{"compound": "Y4Te3S", "space_group": "R-3m, #166", "method": "r²SCAN+rVV10", "spectral reflectance R(λ) at 450 nm [%]": 18, "spectral reflectance R(λ) at 550 nm [%]": 26, "spectral reflectance R(λ) at 633 nm [%]": 52, "spectral reflectance R(λ) at 650 nm [%]": 57}
{"compound": "La3Cu2Zn2P4", "space_group": "P-3m1, #164", "method": "DFT-r2SCAN", "spectral reflectance R(λ) at 450 nm [%]": 37, "spectral reflectance R(λ) at 550 nm [%]": 37, "spectral reflectance R(λ) at 633 nm [%]": 40, "spectral reflectance R(λ) at 650 nm [%]": 40}
{"compound": "YAg2Al2", "space_group": "I4/mmm, #139", "method": "DFT-r2SCAN", "spectral reflectance R(λ) at 450 nm [%]": 48, "spectral reflectance R(λ) at 550 nm [%]": 47, "spectral reflectance R(λ) at 633 nm [%]": 51, "spectral reflectance R(λ) at 650 nm [%]": 55}
{"compound": "ZrPdGa2", "space_group": "P4/mmm", "method": "DFT-r2SCAN", "spectral reflectance R(λ) at 450 nm [%]": 46, "spectral reflectance R(λ) at 550 nm [%]": 47, "spectral reflectance R(λ) at 633 nm [%]": 52, "spectral reflectance R(λ) at 650 nm [%]": 52}
{"compound": "Sr4Ag5Zn2", "space_group": "P2/m, #10", "method": "DFT-r2SCAN", "spectral reflectance R(λ) at 450 nm [%]": 61, "spectral reflectance R(λ) at 550 nm [%]": 68, "spectral reflectance R(λ) at 633 nm [%]": 67, "spectral reflectance R(λ) at 650 nm [%]": 67}
{"compound": "Sr2AuGa4Ge3", "space_group": "P-4m2, #115", "method": "DFT-r2SCAN", "spectral reflectance R(λ) at 450 nm [%]": 57, "spectral reflectance R(λ) at 550 nm [%]": 60, "spectral reflectance R(λ) at 633 nm [%]": 64, "spectral reflectance R(λ) at 650 nm [%]": 63}
{"compound": "Sc2RhZn3", "space_group": "R-3m", "method": "DFT-r2SCAN", "spectral reflectance R(λ) at 450 nm [%]": 45, "spectral reflectance R(λ) at 550 nm [%]": 54, "spectral reflectance R(λ) at 633 nm [%]": 57, "spectral reflectance R(λ) at 650 nm [%]": 56}
{"compound": "VW6Mo5", "space_group": "Immm, #71", "method": "DFT-r2SCAN", "spectral reflectance R(λ) at 450 nm [%]": 55, "spectral reflectance R(λ) at 550 nm [%]": 55, "spectral reflectance R(λ) at 633 nm [%]": 56, "spectral reflectance R(λ) at 650 nm [%]": 57}